First-principles data

AgAl(100) surface (P4/mmm, No. 123) (film thickness 12.8 Å) was studied in vdW-DF (remark: doubtful: it includes the strain energy of another functional's geometry), where its E_surf equals 0.79 J m⁻².